First-principles data

According to DFT (PBEsol), CsBiF6 (R-3) (remark: doubtful; without LO-TO splitting) has a highest optical phonon frequency at Γ of 501 cm-1. At the rSCAN level, beta-Ti shows a mean density of states in a window of roughly ±0.2 eV centred on E_F of 2.223 states/eV per atom and a mean Fermi velocity ⟨v_F⟩ of 3.025 10⁵ m/s. According to DFT (PBEsol), MgCdZnO3 (magnesium cadmium zinc oxide) (#156) (+1% biaxial strain in the (0001) plane) has a frequency of the lowest Γ-point optical mode (negative values denote imaginary frequencies) of 33.11 cm-1. At the DFT (PBEsol) level, MgSnSb2 (magnesium tin antimonide) (#160) shows an enthalpy of formation of -0.1 eV atom⁻¹. According to PBE0@PBE, a free-standing 2D crystal of CdTeMoO6 (-1.5% uniaxial strain in its plane, at right angles to a shortest lattice vector) has a calculated lowest direct band-gap energy E_dir of 5.524 eV. According to DFT (PBE), intermetallic FeCoAl2 (#225) (remark: doubtful) has a mean density of states in a window of roughly ±0.2 eV centred on E_F of 0.767 states/eV per atom. According to PET-OMat-S (machine-learned potential), Ta2WPtSi4 (tantalum tungsten platinum silicide) (#6) (remark: without LO-TO splitting) has a highest optical phonon frequency at Γ of 436 cm-1. According to optB88-vdW, Sc4InN5 (scandium indium nitride) (#12) has a directional harmonic mean hole mass ⟨1/m_h*⟩⁻¹ of 0.511 m0.